DFT results

Compound & Space group & Case & Functional & Remark & Result \\
\hline
NiAg & R$\bar{3}$m & +1.5% axial strain in the [0001] direction & EAM (force field) & without LO-TO splitting & highest Γ-point phonon frequency 214 cm⁻¹ \\
NbSnS$_{2}$Se$_{2}$ & P3m1 & +1.6% (0001) biaxial strain & LDA (VWN) & - & calculated VBM–CBM gap 0.00 eV \\
LiBiTi$_{2}$O$_{6}$ & R3 & -2% (0001) biaxial strain & r2SCAN+SOC & - & volume 11.1 Å³ per atom \\
Cd$_{2}$Ti$_{2}$P$_{3}$Cl$_{3}$ & C2/m & pressure: 6 GPa & PBE+D3(BJ) & - & cell length a 16.20 angstrom; unit cell dimension b 3.464 angstrom; c-axis lattice parameter 6.526 angstrom; mass per unit volume 4.762 g/cm³; average distance from each atom to its closest neighbor 2.450 angstrom; minimum distance from P to its nearest neighbors 2.356 angstrom \\